Calculated properties

Pd2B in Pnnm, (001) face, 4.7 Å film by DFT (PBEsol) -> electronic density of states near the Fermi level (within about 0.2 eV) 0.457 states/eV per atom
BaSrCd2Cr4O16 in P-4m2 by DFT (PBEsol) (remark: doubtful: the cell and its end members may not have kept one structure) -> mixing energy relative to SrCdCr2O8 and BaCdCr2O8 in the I-4m2 structure 3.396 meV atom⁻¹
RuPtNi2Al4 in P4/mmm, Ag_Pt, 1 in 4 by r2SCAN meta-GGA -> substitutional energy 2.6 eV
NaGaO2 in I-42d by HSE06 hybrid DFT -> heat of formation -2.0 eV/atom